DFT results

Calculations on substitutional phosphorus on the silicon site (site 5 of 8) in GeSi2 (No. 8) (6.25% P substitution) with GGA-PBE yield a lattice constant a of 20.25 Å, a unit-cell parameter b of 3.926 Å, a length of lattice vector c of 6.818 Å, an average of the 4 shortest interatomic distances from the doping site of 2.399 Å and an atomic volume change ΔΩ/Ω_0 of -0.730 %.
Calculations on a 2D sheet of VSnS4 (No. 10) (2 monolayers) with PBE+D3(BJ) yield a mean nearest-neighbour (NN) spacing of 2.397 Å, a thickness t measured between outermost atomic centres of 8.430 Å and an average spacing between adjacent layers of 5.513 Å.
With PBE+D3(BJ), we obtain for a neutral lithium vacancy in LiBiCl2Br2 (No. 65) (24-site supercell) (remark: doubtful: the moment doesn't fit the electron count, so bands are partly filled on this k-mesh) a total magnetic moment per cell of 0.873 μB and a max. atomic spin moment m_s of 0.098 μB.
With GGA-PBE, we obtain for the (11-20) facet of In2PAs (No. 160) (4.3 Å thick) an E_vac − E_CBM of 3.57 eV.
Calculations on Cd4Hg4Te7Se (No. 156) with GGA-PBEsol yield a volume per atom of 33.7 A^3/atom.
Calculations on the (100) surface of KAlF4 (I-4m2) (11.0 Å film) with r2SCAN+rVV10 yield a surface energy σ of 0.30 J/m².
With MACE-MPA-0 (machine-learned potential), we obtain for a neutral cobalt vacancy in IrCo (No. 166) (-1.5% biaxial strain in the (0001) plane (cubic {111}), 32-atom supercell, Ir-rich conditions) (remark: not the ground state) a defect formation energy of 1.73 eV.
Calculations on neutral oxygen in an interstitial position in Mo2SBr2 (No. 63) (30-site supercell) with r2SCAN+D3(BJ) yield a max. displacement of host atoms of 1.013 Å.
With vdW-DF-cx, we obtain for CsNaF2 (No. 166) a CBM effective mass of 0.44 m_0.
Calculations on the (001) surface of W2MoSi6 (Immm) (19.4 Å film) with GGA-PBE yield a WF of 4.91 eV.
With r2SCAN+D3(BJ), we obtain for a 2D sheet of In4Se3S (No. 12) (1 monolayer) an enthalpy of formation of -0.63 eV atom⁻¹.
With r2SCAN+D3(BJ)-ATM, we obtain for the (11-20) facet of rhombohedral bismuth (13.8 Å thick) a calculated E_g of 0.00 eV. Experimentally, bulk Bi (R-3m) has a smallest direct gap of 0.01 eV (semimetal, gap at L point, approximate).
Calculations on the (1 0 0) facet of Sr2ZrTiO6 (No. 87) (8.5 Å thick) with GGA-PBE yield a calculated lowest direct bandgap of 2.850 eV.
Calculations on a 2D sheet of 3R graphite (carbon) (2 monolayers) with rev-vdW-DF2 yield an energy of cleavage of 0.38 J/m².
Calculations on Hf3WO8 (No. 1) with SevenNet-0 (machine-learned potential) yield a Debye temperature Θ_D from the average sound velocity of 377.6 K.
With r²SCAN, we obtain for the (0 1 0) facet of Zr2NbMoC4 (No. 12) (4.8 Å thick) (remark: doubtful: it includes the strain energy of another functional's geometry) a surface energy σ of 3.15 J/m².